DFT results

Task: estimate the r²SCAN result for P at the symmetric tilt GB in hcp Ru with boundary plane (11-24) and tilt axis [1-100] (1.55 solute atoms per nm²) (remark: this method missed its lab check).
Answer: segregation energy at the most stable site, relative to the most stable site in bulk Ru (negative = bound) -2.22 eV